{"formula": "amorphous indium hafnium oxide (In:Hf = 5:1 in atomic ratio) with interstitial hydrogen", "xc": "HSE06", "remark": "a learned potential made the glass; not checked against measurements", "standard deviation over sites of the lowest single-hop barrier for proton transfer to another O, charge +1 [eV]": 0.27}
{"formula": "amorphous indium zinc oxide (In:Zn = 1:3 in atomic ratio) with interstitial oxygen", "xc": "DD-PBE0", "remark": "a learned potential made the glass; not checked against measurements; it may sooner change its charge at most sites; a lower hop is often missed", "standard deviation over sites of the lowest single-hop barrier (charge 0, the O-O bond passes to another pair of O) [eV]": 0.24}
{"formula": "H_i in amorphous InGaZnO₄ with a low mass density of 5.53 g/cm³", "xc": "HSE06 (relaxed in HSE06)", "remark": "a learned potential made the glass; not checked against measurements; in r2SCAN it would probably ionise first at some sites", "site-to-site standard deviation of the lowest H hopping barrier, metal-to-metal hops, q = -1 [eV]": 0.33}
{"formula": "interstitial H in a non-crystalline In-Sn-Zn mixed oxide (In:Sn:Zn = 4:1:1 by moles of metal)", "xc": "HISS", "remark": "a learned potential made the glass; not checked against measurements; in r2SCAN it would probably ionise first at some sites; a larger cell would probably lower r2SCAN's barrier at some sites", "site-to-site standard deviation of the lowest H hopping barrier, metal-to-metal hops, q = -1 [eV]": 0.34}